According to HSE06, the complex formed by a fluorine-on-oxygen substitution and a zirconium-on-lanthanum substitution in A-La2O3 (charge -1, spin 1/2, on the O site with 6 La at a mean 2.73 Å, about C1 symmetry, nucleus: La with 7 O at 2.40 to 3.01 Å, 3.74 Å from the atom with the most spin) (remark: the cell is far too small for this state; the isotropic part lacks core polarization) has a smallest-magnitude principal value of the ¹³⁹La hyperfine tensor of 7.74 MHz, a ¹³⁹La A-tensor principal component (intermediate in magnitude) of 8.25 MHz and a lanthanum-139 principal hyperfine constant A_zz (largest in magnitude) of 33.7 MHz.